First-principles data

Crystal	Space group	System	Method	Result
Mg2BaO3	No. 71	-	DFT (r2SCAN)	volumetric mass density 4.90 g/cc; E_hull (compound itself excluded from the hull) 46 meV per atom; atomisation energy per atom 5.19 eV per atom
Cr3MoHf2	No. 166	start: HSE06	G₀W₀@HSE06 with spin-orbit coupling	energy margin of the topological classification (G0W0) 0.03 eV; signed inversion gap at the G0W0 level (negative when bands are inverted) -0.62 eV
InPd5As	No. 123	-	DFT (r2SCAN)	volumetric mass density 10.60 g/cc; E_hull (compound itself excluded from the hull) -43 meV per atom; atomisation energy per atom 4.21 eV per atom; DOS at the Fermi level 0.15 per eV per atom
CuHfGeAs	No. 129	-	DFT (r2SCAN)	volumetric mass density 9.89 g/cc; E_hull (compound itself excluded from the hull) 19 meV per atom; atomisation energy per atom 4.81 eV per atom; DOS at the Fermi level 0.13 per eV per atom
Ru6Ta2B	No. 225	-	anisotropic Eliashberg theory in PBEsol	critical temperature within the anisotropic Migdal–Eliashberg formalism 2.1 K
Mn5O8	C2/m	start: r²SCAN	G₀W₀@r²SCAN	r2SCAN+G0W0 band gap 2.05 eV; smallest same-spin direct gap from G0W0 on top of r²SCAN 2.20 eV; spin splitting of the conduction band edge (r2SCAN+G0W0) 0.00 eV; quasiparticle spin splitting of the VB edge in r²SCAN-based G_0W_0 0.00 eV
(310)-oriented Al2Zr3O surface	No. 127	-	DFT (r2SCAN)	surface energy per unit area 1.43 J/m2
byströmite (MgSb2O6)	-	-	hybrid DFT (HSE06)	phonon thermal conductivity in the direction of highest conductivity at 300 K from HSE06 Boltzmann transport calculations 32.16 W/(m K)